fluorinated m-HfO2(-111), F areal density 18.3 × 10¹⁴ cm⁻², reaction Hf(HCOO)* + F* + HCOOH(g) → Hf(HCOO)2* + HF(g) at a top Hf atom (originally bonded to 6 F; already out on the surface, 6.3 Å from its lattice site), in a rebuilt form of the surface, 1.31 nm² cell / rev-vdW-DF2//r2SCAN+rVV10 (remark: not checked against measurements; includes a rearrangement of the surface; the surface has many rebuilt forms, and lower ones may exist; the surface is metastable, as it has a lower form) / reaction energy for uptake of the ligand -0.32 eV
ZnInGaO4 (indium gallium zinc oxide) (R3m), gold at an interstitial site (Au(i)) / r2SCAN with HSE06 band edges (remark: a further charge may be stable; a lower state may be missing) / lowest stable charge state q 0.00 e
rhombohedral BaTiO3 (R3m), Au on Ti's site / DD-RSH-CAM / ZPL of the conduction-band-to-defect transition (initial charge state -1) 2.70 eV / lattice relaxation energy for electron capture by the -1 charge state 1.75 eV / mean energy of the phonons coupled to electron capture by a center of charge -1 74 meV / lower bound to the Huang-Rhys S factor for electron capture at a centre in charge state -1 23.6 / classical barrier for nonradiative electron capture in the -1 charge state 0.13 eV / luminescence band maximum for radiative capture of an electron by the defect with charge -1 0.95 eV
InP (indium phosphide), magnesium incorporated on the indium sublattice neighboring a phosphorus-on-indium antisite defect (MgIn–PIn), charge 0, C1 symmetry, local vibrational mode: the 9th highest of 12 found about its light atoms, in a phonon gap / r2SCAN (remark: further local modes may be missing) / proportion of the vibrational mode's kinetic energy localised on one phosphorus atom 2.30 Å from the defect's phosphorus 0.04 / fraction of the mode's kinetic energy on a nearby In atom (smaller contribution of 2 such atoms) 0.03 / proportion of the vibrational mode's kinetic energy localised on one phosphorus atom 2.61 Å from the defect's phosphorus 0.03 / lesser of the fractional contributions to the mode kinetic energy from the 2 P neighbours 2.51 Å away from the Mg of the defect 0.02 / angle between ⟨100⟩ and the displacement of the defect Mg atom 13 degrees
Pt2W (Immm), averaged over orientations, single crystal with fully diffuse surfaces / r2SCAN + a Boltzmann size-effect model (remark: not checked against measurements; its bulk resistivity comes from a calculation that missed its lab check) / resistivity of a 5 nm wide square wire at 295 K 48.9 μΩ·cm / resistivity of a 10 nm wide square wire at 295 K 35.5 μΩ·cm / resistivity of a 20 nm wide square wire at 295 K 28.7 μΩ·cm / resistivity of a 50 nm wide square wire at 295 K 24.8 μΩ·cm
V_C near the interface of SiO2 on the 4H polytype of SiC, (1-100) face, 3.7 Å into the 4H-SiC from interface 1, at a site bonded to 4 Si / HSE06 (remark: one site in one model) / spin-only total magnetic moment of the supercell, charge state +2 0.00 μ_B / nearest Si–Si spacing across the vacancy for q = +2 3.24 angstrom
bare Ga2O3(010) in its β phase, ordered monolayer of the carboxylic acid C9H18O2 (R-COOH → RCOO* + H*, R = octyl, H* on a surface anion), 2.91 molecules per nm², 2 per cell / rev-vdW-DF2 (remark: this kind of calculation missed its lab check; such changes were mostly too negative) / work function change upon coating (vacuum level shift, no band bending) -1.54 eV
reaction of [Rh(NH3)2(H2O)4]³⁺ with NH3 in water to yield [Rh(NH3)3(H2O)3]³⁺ and H2O / PBE0-D3(BJ)/SMD//B3LYP-D4 with no outer waters (remark: the same calculation in ωB97M-V/SMD missed its lab check; the method's mean absolute error on like measurements is 10.0 log units) / log₁₀ K_bind (25 °C) 13.4
pristine monoclinic HfO2(001), N atom (bonded to N, and to Hf of the surface) of intact adsorbed N2, coverage 0.95 per nm² / r2SCAN on r2SCAN+rVV10 geometries (remark: the surface is metastable, as it has a lower form) / Bader atomic charge q(N) in the electronic ground state -0.37 e
AlSb (aluminum antimonide), tungsten incorporated on the aluminum sublattice (WAl), charge +1, 2 unpaired electrons, no free-carrier scattering, 1e20 defects/cm³ / PBEsol (partly with r2SCAN force constants) + T-matrix and Boltzmann transport (remark: the same calculation in r2SCAN missed its lab check on dopants that give free carriers; the defect's scattering is probably a little low; leaves out scattering by the defect's spin or reorientation) / average phonon-defect scattering rate at 0.5 THz 0.23 ns⁻¹ / average phonon-defect scattering rate at 1 THz 8.2 ns⁻¹ / average phonon-defect scattering rate at 1.5 THz 87 ns⁻¹ / average phonon-defect scattering rate at 2 THz 53 ns⁻¹ / average phonon-defect scattering rate at 3 THz 21 ns⁻¹
gaseous GeEt2, name: diethylgermanium / G0W0@ωB97X-D3(BJ)//ωB97X-D3(BJ) / binding energy of occupied level 1, counted from the highest, with levels of like energy grouped 8.1 eV / binding energy of occupied level 2, counted from the highest, with levels of like energy grouped 9.7 eV / binding energy of occupied level 3, counted from the highest, with levels of like energy grouped 12.3 eV / binding energy of occupied level 4, counted from the highest, with levels of like energy grouped 12.6 eV / binding energy of occupied level 5, counted from the highest, with levels of like energy grouped 12.7 eV / binding energy of occupied level 6, counted from the highest, with levels of like energy grouped 13.1 eV
c-[CCHCH(O)CHCH]* + O* → c-[CCCHCH(O)CH]* + OH* on Ir(100) / r2SCAN+rVV10//rev-vdW-DF2 (remark: the same calculation in rev-vdW-DF2 missed its lab check) / activation energy relative to the separately adsorbed reactants 1.23 eV
hydroxylated α-cristobalite SiO2(101) with 4.9 single silanols per nm², reaction O-Ta(NMe2)4* + O3 → O-Ta(NMe2)3(NMeCH2-OOOH)* (oxidant's insertion; following O-H* + Ta(NMe2)5 → O-Ta(NMe2)4* + HNMe2; the grafted Ta is bonded to one O of the surface), 1.63 nm² cell / RPBE//r2SCAN+rVV10 (remark: not checked against measurements; an electron probably moves on adsorption; the surface has already gained unpaired spins) / adsorption energy before reaction (negative if bound) -0.79 eV
amorphous Al2O3/amorphous SiO2 heterostructure, O atom (bonded to 4 Al at 1.82 to 1.99 Å; 4.8 Å from the defect's centre; 1.6 Å into the amorphous Al2O3 from the interface) at an O vacancy with added 2 F (charge 0; 1.8 Å into the amorphous Al2O3 from the interface) in a stack / HSE06 (remark: one small model of the interface; includes a wider rearrangement of the stack) / IAO atomic charge of oxygen in the electronic ground state -0.90 e
free-standing (101) slab of polar orthorhombic (Pca21) ZrO2 with 5 cation layers, polar axis c, bare / LDA on r2SCAN+rVV10 geometries (remark: not checked against measurements) / ΔE_bulk of the parent phase relative to the m-phase (P21/c) 40.1 meV per cation
monoclinic Hf0.75Zr0.25O2, space group P21/c, doped with gallium (12.5% of cation sites) and containing 3.12% compensating oxygen vacancies, stress-free, one quasi-random Hf21Zr7Ga4O62 cell / r2SCAN+rVV10 / mean atomic charge of Ga from Bader analysis 2.01 e / mean atomic charge of Hf from Bader analysis 2.72 e / mean atomic charge of Zr from Bader analysis 2.68 e / mean atomic charge of O from Bader analysis -1.35 e